{"formula": "β-Si3N4(0001) with 6.0 OH and 6.0 NH per nm²", "case": "etch step (*N)2(*NH)Si(OH) + H2O(g) + H2O(g) → (*N)2Si(OH)2···*NH2 + H2O(g) (H2O adding across the Si-N back bond (to *NH), with a second H2O as the proton's relay), 1.50 nm² cell", "xc": "r2SCAN+rVV10", "remark": "this method missed its lab check on barriers; a higher saddle may lie on the way; the surface is metastable, as it has a lower form", "E(TS) − E(adsorbed reactants) [eV]": 2.88, "TS energy relative to isolated reactants [eV]": 1.55, "reverse barrier from the adsorbed products [eV]": 1.20}
{"formula": "Si(111) slab whose topmost Si atoms each carry one H", "case": "reaction Si-H* + Zr(NMe2)4 → Si-Zr(NMe2)3* + HNMe2 (ligand exchange on a hydrogen-ended surface), simulation cell of area 1.15 nm²", "xc": "r2SCAN+rVV10", "remark": "not checked against measurements; a lower path may exist", "E(TS) − E(adsorbed reactants) [eV]": 0.54, "TS energy relative to isolated reactants [eV]": -0.08, "reverse barrier from the adsorbed products [eV]": 0.49, "overall activation energy (maximum energy increase from any state to any later state, including desorption) [eV]": 0.54}
{"formula": "amorphous SiO2 with 4.1 F/nm²", "case": "ligand transfer F* + BBr3 → Br* + BFBr2, which hands Br to a top Si atom (originally bonded to 3 O and 1 F), cell area 1.45 nm²", "xc": "r2SCAN+rVV10", "remark": "this method missed its lab check on barriers; one patch of a glass that a learned potential made; the surface is metastable, as it has a lower form", "forward activation barrier starting from the adsorbed reactant [eV]": 1.58, "transition state energy with respect to the separated reactants [eV]": 1.07, "reverse barrier from the adsorbed products [eV]": 1.50, "overall energy barrier, desorption included (largest energy rise from any state to any later state) [eV]": 1.58}
{"formula": "surface-chlorinated monoclinic HfO2(-111) (Cl coverage: 9.2 atoms/nm²)", "case": "ligand transfer Cl* + Zn(CH3)2 → CH3* + ZnCl(CH3), which hands CH3 to a top Hf atom (originally bonded to 4 O and 3 Cl), cell area 1.31 nm²", "xc": "HSE06-D3(BJ)//r2SCAN+rVV10", "remark": "r2SCAN+rVV10 missed its lab check on barriers; includes the strain of a crowded layer", "forward activation barrier starting from the adsorbed reactant [eV]": 0.91, "transition state energy with respect to the separated reactants [eV]": 0.43}
{"formula": "InN (000-1) face covered with adsorbed hydrogen", "case": "reaction GaCl3(g) + H* → GaCl2* + HCl(g) (exchange with a surface group; the molecule's Cl atom bonds to the surface group's H atom, and the rest of the molecule stays on the surface) at a surface N atom, H coverage of 3/4 monolayer, surface supercell of 1.30 nm²", "xc": "RPBE//r2SCAN+rVV10", "remark": "not checked against measurements; the saddle may be that of another motion", "surface reaction barrier from the adsorbed reactant, E_act [eV]": 2.62, "ETS relative to separated reactants [eV]": 0.56, "ΔE‡_rev (referenced to an intermediate) [eV]": 0.16, "overall activation energy, largest rise from any state to a later one, with desorption included [eV]": 2.62}
{"formula": "H-terminated Ge(110)", "case": "reaction GeH3SiH3(g) + H* → SiH3* + GeH4(g) (exchange with a surface group; the two bonds swap partners) at a surface Ge atom, surface supercell of 1.36 nm²", "xc": "ωB97M-V//r2SCAN+rVV10 with a CCSD(T) cluster correction", "remark": "not checked against measurements", "surface reaction barrier from the adsorbed reactant, E_act [eV]": 2.58, "ETS relative to separated reactants [eV]": 2.30, "reverse barrier from the adsorbed products [eV]": 2.77, "overall activation energy, largest rise from any state to a later one, with desorption included [eV]": 2.58}
{"formula": "H-terminated Si0.5Ge0.5(100)-(2×1) with one H per dimer atom", "case": "reaction Si-H* + SiCl4 → Si-SiCl3* + HCl (ligand exchange on a hydrogen-ended surface), surface supercell of 1.22 nm²", "xc": "ωB97M-V//r2SCAN+rVV10", "remark": "not checked against measurements; one random arrangement of the alloy", "surface reaction barrier from the adsorbed reactant, E_act [eV]": 2.14, "ETS relative to separated reactants [eV]": 1.75, "reverse barrier from the adsorbed products [eV]": 1.52, "overall activation energy, largest rise from any state to a later one, with desorption included [eV]": 2.14}
{"formula": "4H-SiC(0001) with a single hydrogen atom chemisorbed on each first-layer Si atom", "case": "etch step (*C)2Si(OH)2 + H2O(g) → (*C)Si(OH)3 + *CH (H2O breaking the Si-C back bond; once the site has reacted with 1 H2O), in-plane cell area of 0.98 nm²", "xc": "RPBE//r2SCAN+rVV10", "remark": "r2SCAN+rVV10 missed its lab check on barriers; on the hexagonally stacked one of this polytype's two terraces", "E(TS) − E(adsorbed reactants) [eV]": 2.43, "TS energy relative to isolated reactants [eV]": 2.29, "reverse barrier [eV]": 2.34}
{"formula": "amorphous SrTiO3", "case": "reaction Ti-O + NH3 → Ti-NH2 + H-O of one molecule with one Ti-O bond, at one 1.78 Å bond picked as typical, with the attacked Ti bonded to 4 O, and the leaving O to 1 Ti and 3 Sr at angles of 99°, 108° and 133° to the bond", "xc": "r2SCAN+rVV10", "remark": "barely checked against measurements; a learned potential made the glass; other bonds change too; probably about 0.2 eV too low, to judge by coupled cluster on molecules; the search is unsure in glasses with a metal; includes the molecule's move from another atom, where it may react more easily; the attacked bond doesn't fully break", "barrier to reaction from the molecule's energetically most favourable state beside the bond [eV]": 1.56}
{"formula": "MgF2(110)", "case": "ligand transfer F* + Sn(acac)2 → acac* + SnF(acac), which hands acac to a top Mg atom (originally bonded to 5 F), cell area 1.58 nm²", "xc": "HSE06-D3(BJ)//r2SCAN+rVV10", "remark": "r2SCAN+rVV10 missed its lab check on barriers; a lower path may exist; crowded by its periodic images; the saddle may be that of another motion", "Ea (relative to an intermediate) [eV]": 0.89, "transition state energy with respect to the separated reactants [eV]": -0.93, "reverse reaction barrier with an intermediate as the initial state [eV]": 0.37}
{"formula": "otherwise clean GaAs(001)-β2(2×4)", "case": "reaction Al(CH3)2* → AlCH3* + CH3* (decomposition of an adsorbed fragment; the group's CH3 moves to a surface Ga atom that is two bonds from its site, and its Al atom bonds to a surface As atom that is bonded to its site) at a threefold atom at the trench's edge and the dimer atom that it bears (Ga-CH3 and As-Al(CH3)2), 2.55 nm² cell", "xc": "RPBE//r2SCAN+rVV10", "remark": "r2SCAN+rVV10 missed its lab check on barriers; the surface rearranged as it relaxed", "activation energy barrier (Ea) [eV]": 1.21, "reverse barrier [eV]": 0.65}
{"formula": "bare a-InGaZnO4", "case": "etch step (*Br)(*OH)GaBr2 → the surface without it + GaBr3(g) (GaBr3 leaving; once the site has reacted with 3 HBr), site: Ga, initial bonds: O 1.93 Å, Br 2.28 Å, Br 2.28 Å, Br 2.39 Å, bond broken: 1.93 Å, cell area: 1.16 nm²", "xc": "rev-vdW-DF2//r2SCAN+rVV10", "remark": "not checked against measurements; it's only for a move to another site; one patch of a glass that a learned potential made; the saddle may be that of another motion", "activation energy barrier [eV]": 1.38, "reverse barrier from the adsorbed products [eV]": 1.30, "overall activation energy (maximum energy rise from any state to any later state, desorption included) [eV]": 1.97}
{"formula": "unpassivated In0.5Ga0.5As(110) surface", "case": "etch step CH3F(g) → CH3 (on 1 As) + F (on 1 Ga) (CH3F breaking its C-F bond), in-plane cell area of 1.46 nm²", "xc": "RPBE//r2SCAN+rVV10", "remark": "not checked against measurements; the alloy is an ordered stand-in", "E(TS) − E(adsorbed reactants) [eV]": 0.91, "TS energy relative to isolated reactants [eV]": 0.91, "reverse barrier [eV]": 1.83}
{"formula": "hydroxylated (0001) slab of hexagonal La2O3 bearing 10.0 OH per square nanometer of surface", "case": "reaction O-AlCl2* + H2O → O-AlCl(OH)* + HCl (co-reactant's ligand exchange; following O-H* + AlCl3 → O-AlCl2* + HCl; the grafted Al is bonded to one O and one OH of the surface), surface supercell of 1.20 nm²", "xc": "rev-vdW-DF2//r2SCAN+rVV10", "remark": "r2SCAN+rVV10 missed its lab check on barriers; other bonds change too; the barrier may be largely the molecule's release from another site; the products lie above the transition state; the saddle covers only part of the step; the saddle may be that of another motion", "surface reaction barrier from the adsorbed reactant, E_act [eV]": 0.84, "ETS relative to separated reactants [eV]": 0.08, "overall activation energy, largest rise from any state to a later one, with desorption included [eV]": 1.72}
{"formula": "clean GaN(10-10)", "case": "reaction Ga(CH3)3(g) → Ga(CH3)2* + CH3* (dissociative adsorption; Ga(CH3)2 goes to the N atom and CH3 to the In atom) at two bonded surface atoms (bare In and bare N), 1.32 nm² cell", "xc": "r2SCAN+rVV10", "remark": "this method missed its lab check on barriers; no saddle was found; the barrier from the intact adsorbed state is unknown", "forward barrier from the beginning of the reaction path [eV]": 0.00}
{"formula": "fluorinated bixbyite In2O3(111), with 3.4 F per nm²", "case": "ligand transfer F* + AlH(CH3)2 → H* + AlF(CH3)2, which hands H to a top In atom (originally bonded to 3 O and 3 F), 1.78 nm² cell", "xc": "RPBE//r2SCAN+rVV10", "remark": "r2SCAN+rVV10 missed its lab check on barriers; a higher saddle may lie on the way; a lower path may exist; the barrier may be largely the molecule's release from another site; the reagent may bind far more strongly at the surface's O", "forward activation barrier starting from the adsorbed reactant [eV]": 1.01, "overall energy barrier, desorption included (largest energy rise from any state to any later state) [eV]": 1.01}
{"formula": "vitreous ZnSnO3", "case": "reaction Zn-O + H2 → Zn-H + H-O of one molecule with one Zn-O bond, attack on Zn with 4 O ligands, at one bond of length 2.07 Å selected for a low TS, leaving O attached to 3 Zn and 1 Sn at 97°, 111° and 125° relative to the bond", "xc": "rev-vdW-DF2 on r2SCAN+rVV10 geometries", "remark": "barely checked against measurements; a learned potential made the glass; other bonds change too; probably about 0.2 eV too low, to judge by coupled cluster on molecules; the search is unsure in glasses with a metal; reducing the cations instead may be far more favourable", "barrier to reaction from the molecule's energetically most favourable state beside the bond [eV]": 0.31}
{"formula": "otherwise H-covered AlN(0001)", "case": "reaction N2H4(g) + C2H5* → N2H3* + C2H6(g) (exchange with a surface group; the molecule's H atom bonds to the surface group's C atom, and the rest of the molecule stays on the surface) at a surface Al atom, H on three top atoms in four, a neighbouring Al bears H, 1.00 nm² cell", "xc": "rev-vdW-DF2//r2SCAN+rVV10", "remark": "not checked against measurements; the surface rearranged as it relaxed", "E(TS) − E(adsorbed reactants) [eV]": 1.46, "TS energy relative to isolated reactants [eV]": -0.92, "reverse barrier from the adsorbed products [eV]": 2.03}